Simulation summary

formula & system & theory & remark & result \\
\hline
low-cristobalite SiO$_2$(101) (single-silanol coverage: 4.9 nm⁻²) & band of the bend of CH bonded to two C and Ru (mixed with the C-C stretch of CH bonded to two C and Ru; the 3rd highest in wavenumber of 5 such; 2 modes per cell) at the reacting site before the step O-Ru(C5H5)* + H2O → O-Ru(OH)* + CpH (earlier: RuCp2 binds at O-H and loses Cp as CpH), simulation cell of 1.6 nm² & GGA-PBEsol & such values missed their lab check in r2SCAN+rVV10 & intensity-weighted ⟨ν̃_harm⟩ 1022 1/cm \\
Ru(0001), with a quarter layer of O in hcp hollows (2×2) & band of the C-H stretch of CH3 bonded to N (the 4th highest in wavenumber of 4 such; one mode per cell) at the reacting site after the step Hf(NMe2)4 → Hf(NMe2)3* + NMe2*, 1.0 nm² cell & GGA-PBEsol & such values missed their lab check in r2SCAN+rVV10; the product may have lower forms & vibrational frequency in the harmonic approximation 2556 1/cm \\